1. zinc-blende GaAs, Ir replacing Ga (Ir(Ga)), zero net charge: DFT-PBEsol (remark: rough, as its electronic state depends on the k-points; the force constants are rough; sensitive to a small gap between the defect's levels) stretching force constant between Ir and As (the 4 nearest As) 9.8 eV/Å²